{"formula": "NaLiBaGa2O2N2", "sg": "P2/m", "xc": "DFT (LDA)", "energy of formation [eV/atom]": -1.53}
{"formula": "AgCuP2S2", "sg": "P31", "case": "(0001) surface", "xc": "DFT-r2SCAN", "remark": "may be polar", "surface energy [J/m2]": 0.53}
{"formula": "Tm2ZrO5", "sg": "Cmcm", "xc": "r²SCAN0", "density [g/cm³]": 7.13, "energy above competing phases [meV/atom]": 43}
{"formula": "CaO6Pt3", "sg": "Immm", "xc": "DFT-r2SCAN", "free path beyond which half of the heat is carried at 300 K by the Boltzmann equation in r2SCAN [nm]": 41.8, "share of the heat-carrying phonons' scattering that is by four-phonon collisions at 300 K by the Boltzmann equation in r2SCAN [%]": 4.2, "ratio of the lattice thermal conductivity to the linear expansion at 300 K in r2SCAN [MW/m]": 2.83}
{"formula": "AlGa2Li", "sg": "P4/mmm", "case": "(210) surface plane", "xc": "DFT-r2SCAN", "work function [eV]": 3.77}
{"formula": "RuInGa2", "sg": "Pmn21", "case": "temperature: 300, bands: hse06, carriers: holes, doping: 19", "xc": "strained cells' levels (r²SCAN, without spin-orbit coupling)", "holes' deformation potential [eV]": 1.3}
{"formula": "CHfNTa", "sg": "P4/mmm", "xc": "DFT-r2SCAN", "bulk modulus [GPa]": 307}
{"formula": "alpha-Ti", "sg": "P63/mmc", "xc": "linear response in r²SCAN", "electron-phonon coupling λ": 0.56, "measured": "electron–phonon coupling constant 0.38 (hcp)"}
{"formula": "AsMg2ScSe2", "sg": "P3m1", "xc": "DFT-HSE06", "calculated least direct gap [eV]": 2.44}
{"formula": "Ta5W8Cu", "sg": "P4/mmm", "xc": "DFT-r2SCAN", "shear modulus [GPa]": 114, "Young's modulus [GPa]": 300}
{"formula": "Bi4O4I3Cl", "sg": "Amm2", "xc": "Boltzmann equation in r²SCAN+rVV10", "share of the lattice thermal conductivity that is tunnelling between modes at 300 K by the Boltzmann equation in r2SCAN [%]": 11.00, "ratio of the lattice thermal conductivity in r2SCAN with dispersion forces at 300 K in the best direction to that in the worst": 7.8, "lattice thermal conductivity in its worst direction at 300 K by the Boltzmann equation in r2SCAN [W/(m K)]": 0.37, "mean width of the phonons, as a share of their frequency, in r2SCAN with dispersion forces at 300 K [%]": 4.4, "mean lattice thermal conductivity at 300 K by the Boltzmann equation in r2SCAN [W/(m K)]": 1.91}
{"formula": "Tl2SnTeS2", "sg": "Cmcm", "case": "(010) surface", "xc": "r²SCAN+rVV10", "surface energy [J/m2]": 0.18}